crystal & symmetry & case & functional & remark & result \\
\hline
Na2CoFeF6 & C2/m & - & DFT (PBE) & without LO-TO splitting & maximum zone-center phonon frequency (no LO-TO splitting) 399 1/cm \\
wurtzite indium monoarsenide & P6$_3$mc, no. 186 & +1.2% isotropic strain within the (11$\bar{2}$0) plane & DFT-LDA & - & (11$\bar{2}$0) out-of-plane strain -0.923 % \\